## SrHfO3 (perovskite, 8 f.u.) with 1 In-for-Hf and 1 Nb-for-Hf substitutions, zero-stress geometry in P-1, lowest-energy atomic arrangement found, axes chosen so that a_pc ≤ b_pc ≤ c_pc
PBEsol on r2SCAN+rVV10 geometries results
remark: not checked against measurements
mean Nb Born charge Z* parallel to a: 7.16 e
avg. Nb Born effective charge (BEC, bb component): 7.19 e
mean Born effective charge Z*_cc of Nb: 6.53 e
mean In Born charge Z* parallel to a: 3.65 e
avg. In Born effective charge (BEC, bb component): 3.62 e
mean Born effective charge Z*_cc of In: 4.14 e